Compound  Space group  System  Method  Remark  Result
hexagonal MoNbB4  P6/mmm, #191  Vac(Mo)^{0} defect, calculated in a cell of 24 atoms  DFT (LDA)  -  D(E) averaged from about 0.4 eV below to about 0.4 eV above EF 0.325 states/eV per atom
monoclinic Pd3Pt2Ti3Si8  Pm, #6  -  optB86b-vdW  -  D(E) averaged from about 0.4 eV below to about 0.4 eV above EF 0.472 states/eV per atom
SnGe6Si  P3m1  Al substituting for Si, 1 in 4  DFT (r2SCAN)  doubtful  D(E) averaged from about 0.4 eV below to about 0.4 eV above EF 0.093 states/eV per atom
AlIn3  I4/mmm  -  DFT (PBE)  -  D(E) averaged from about 0.4 eV below to about 0.4 eV above EF 0.441 states/eV per atom
tetragonal CoMnNa2As2  P-4m2, #115  Vac(Na)^{0} defect, calculated in a cell of 24 atoms  DFT (PBEsol)  doubtful  D(E) averaged from about 0.4 eV below to about 0.4 eV above EF 0.537 states/eV per atom; degree of spin polarisation around EF -4.93 %; total spin moment ms of the cell 5.233 Bohr magnetons; maximum site-projected spin moment 2.245 Bohr magnetons
hexagonal GaPtMn  P63/mmc, #194  Ti(Mn) defect, doped with 25% titanium  PW91  -  D(E) averaged from about 0.4 eV below to about 0.4 eV above EF 0.571 states/eV per atom; degree of spin polarisation around EF -16.71 %; total spin moment ms of the cell 9.365 Bohr magnetons; maximum site-projected spin moment 3.298 Bohr magnetons
hcp Cu  P63/mmc, #194  H(i)^{0} defect, calculated in a cell of 36 atoms  RPBE+D3  -  D(E) averaged from about 0.4 eV below to about 0.4 eV above EF 0.310 states/eV per atom
monoclinic Pt2CoFe9  P2/m, #10  -  DFT (PBEsol)  -  D(E) averaged from about 0.4 eV below to about 0.4 eV above EF 0.827 states/eV per atom; degree of spin polarisation around EF -39.18 %; maximum site-projected spin moment 2.751 Bohr magnetons
hexagonal Pt2Si3  P63/mmc, #194  Vac(Si)^{0} defect (6-fold site), calculated in a cell of 30 atoms  DFT (PBEsol)  -  D(E) averaged from about 0.4 eV below to about 0.4 eV above EF 0.309 states/eV per atom
trigonal Al2V3TiC2  P3m1, #156  Cd(Al) defect (next to 6 Al and 6 V), substituted fraction x = 1/8  DFT (r2SCAN)  -  D(E) averaged from about 0.4 eV below to about 0.4 eV above EF 0.493 states/eV per atom
TiNbC2  R-3m  neutral Ti-on-Nb antisite, 28-atom cell  DFT (r2SCAN)  -  D(E) averaged from about 0.4 eV below to about 0.4 eV above EF 0.285 states/eV per atom
trigonal Zr2Hf3S5Te5  P3m1, #156  Sc(Zr) defect (site 1 of 2), doped with 25% scandium  DFT (PBE)  -  D(E) averaged from about 0.4 eV below to about 0.4 eV above EF 0.231 states/eV per atom